compound, case, theory, remark, segregation energy from interstitial solution in bulk copper to the energetically most favourable site (negative if bound) [eV]
N at the coincidence interface of Cu(001) with TiN(001), "one solute atom per 0.83 nm², matched at 13:9 surface cells, rotated by 33.7°, TiN strained by 1.5% and 1.5%", PBEsol, "not checked against measurements; an idealized interface, with no sites tried inside the TiN", -1.52